## delta-Al₃Ni₂ in P3̄m1, #164, Mo-on-Ni substitution (MoNi), site fraction 1/12
DFT-r2SCAN results
substitution energy: 3.2 eV

## 1T-HfTe₂ in P3̄m1, #164, Y-on-Hf substitution (YHf), site fraction 1/9
r2SCAN+rVV10 results
remark: doubtful
substitution energy: -1.0 eV

## triclinic Pb₇S₄Se₃ in P1, #1, Te-on-Se substitution (TeSe) (site 2 of 3), site fraction 1/6
DFT-r2SCAN results
remark: doubtful: it includes the strain energy of another functional's geometry
substitution energy: 0.7 eV

## triclinic PbSnSTe in P1̄, #2, I-on-Te substitution (ITe) (next to 4 Pb and 2 Sn), site fraction 1/8
DFT-HSE06 results
remark: doubtful: it includes the strain energy of another functional's geometry
substitution energy: 0.3 eV

## Ba3Sn2O7 in I4/mmm, In substituting for Sn, 1 in 4
DFT-PBEsol results
substitution energy: 2.4 eV

## Hf8Si in I4/mmm, V substituting for Hf (next to 10 Hf and 2 Si), 1 in 24
DFT-PBEsol results
substitution energy: 0.7 eV

## tetragonal Mn₂B (manganese boride) in I4/mcm, #140, Mo-on-Mn substitution (MoMn), site fraction 1/16
DFT-PBEsol results
substitution energy: 0.8 eV

## orthorhombic SrLu₂O₄ (strontium lutetium oxide) in Cmcm, #63, Ca-on-Sr substitution (CaSr), site fraction 1/4
MACE-MPA-0 (machine-learned potential) results
substitution energy: -0.1 eV

## triclinic AuPSe₄ in P1̄, #2, Te-on-Se substitution (TeSe) (site 3 of 4), site fraction 1/24
r2SCAN+D3(BJ) results
substitution energy: 0.4 eV

## tetragonal Mo₂FeB₂ (molybdenum iron boride) in P4/mbm, #127, Ga-on-B substitution (GaB), site fraction 1/12
MACE-MPA-0 (machine-learned potential) results
substitution energy: 2.3 eV

## rhombohedral Na₃HgF₆ (sodium mercury fluoride) in R3, #146, Au-on-Hg substitution (AuHg), site fraction 1/4
r2SCAN+D3(BJ)+SOC results
remark: doubtful: it includes the strain energy of another functional's geometry
substitution energy: -0.6 eV

## hexagonal intermetallic MgYZn₄ in P6/mmm, #191, Sn-on-Mg substitution (SnMg), site fraction 1/6
PET-OMat-S (machine-learned potential) results
substitution energy: 0.1 eV

## rhombohedral CsScS₂ (cesium scandium sulfide) in R3m, #160, P-on-S substitution (PS) (site 2 of 2), site fraction 1/14
r2SCAN+rVV10 results
substitution energy: 3.5 eV

## monoclinic In₃Al₂P₅ (indium aluminum phosphide) in C2/m, #12, Si-on-Al substitution (SiAl), site fraction 1/6
DFT (LDA) results
remark: doubtful: it includes the strain energy of another functional's geometry
substitution energy: 0.9 eV

## RuN2 in Pnnm, Zn substituting for Ru, 1 in 8
DFT-r2SCAN results
substitution energy: 0.2 eV

## rhombohedral YScO₂ (yttrium scandium oxide) in R3̄m, #166, Bi-on-Sc substitution (BiSc), site fraction 1/7
TM results
remark: doubtful: it includes the strain energy of another functional's geometry
substitution energy: 1.1 eV